Calculated properties

WC run on Zr₂Co₂GeSb (space group No. 122) finished: density of electronic states g(E) within roughly 0.4 eV on either side of the Fermi level = 1.187 states/eV per atom
r2SCAN meta-GGA run on Hf2ZrPd4Ge2Si2 (space group Immm) finished: density of electronic states g(E) within roughly 0.4 eV on either side of the Fermi level = 0.297 states/eV per atom
r2SCAN meta-GGA run on HfWO₄ (space group No. 129), (001) biaxial strain, ε = -1% finished: density of electronic states g(E) within roughly 0.4 eV on either side of the Fermi level = 0.713 states/eV per atom, energy difference ΔE with respect to the unstrained lattice = 4.969 meV per atom, mean in-plane normal stress in the tension-positive convention = -6.790 GPa
r2SCAN meta-GGA run on Ti₃Co₁₃ (space group No. 187) (remark: doubtful) finished: density of electronic states g(E) within roughly 0.4 eV on either side of the Fermi level = 0.747 states/eV per atom, spin polarization P close to the Fermi level = -71.99 %, largest atomic spin magnetic moment = 1.926 Bohr magnetons
r2SCAN meta-GGA run on Sn3As2Se3Te3 (space group C2/m), on the lattice of Sn3Sb2Se3Te3 finished: density of electronic states g(E) within roughly 0.4 eV on either side of the Fermi level = 0.371 states/eV per atom
TPSS run on HfSi₃Se₈ (space group No. 12) finished: density of electronic states g(E) within roughly 0.4 eV on either side of the Fermi level = 0.206 states/eV per atom
SOGGA run on MgAgCd₂Te₄ (space group No. 40), fixed MgAgZn₂Te₄ cell finished: density of electronic states g(E) within roughly 0.4 eV on either side of the Fermi level = 0.390 states/eV per atom
revTPSS run on ZrCo₆P₄ (space group No. 187) finished: density of electronic states g(E) within roughly 0.4 eV on either side of the Fermi level = 0.678 states/eV per atom